We ran SevenNet-0 (machine-learned potential) on cubic S7Y2Zr2 (Fd-3m, no. 227) and found that its arithmetic mean of the Voigt and Reuss shear moduli is 24.90 GPa, its Hill-averaged Young's modulus is 67.48 GPa, its stiffness matrix element C11 is 127.9 GPa, its stiffness matrix element C12 is 52.52 GPa, its stiffness matrix element C44 is 18.75 GPa and its Voigt-Reuss-Hill Poisson ratio ν_VRH is 0.355.
We ran MACE-MPA-0 (machine-learned potential) on HfReIr2Co2Al2 (P-4m2) and found that its arithmetic mean of the Voigt and Reuss shear moduli is 73.77 GPa, its Hill-averaged Young's modulus is 199.4 GPa, its stiffness matrix element C11 is 300.2 GPa, its stiffness matrix element C12 is 145.6 GPa, its stiffness matrix element C13 is 211.3 GPa and its stiffness matrix element C33 is 300.9 GPa.